{"formula": "aqueous [Al(C6H5O7)(H2O)3]", "case": "octahedral, singlet, ligand bound by 1 alcohol O and 2 carboxyl O, protonated at carboxyl O; ligand, in any protonation state: citrate", "xc": "B3LYP-D4/C-PCM with 12 explicit outer waters", "mean bond length from Al to the ligand's alcohol O [Å]": 1.863, "mean bond length from Al to the ligand's carboxyl O [Å]": 1.914, "mean bond length from Al to water [Å]": 1.915, "number of hydrogen bonds donated to the outer waters": 7, "number of hydrogen bonds accepted from the outer waters": 7}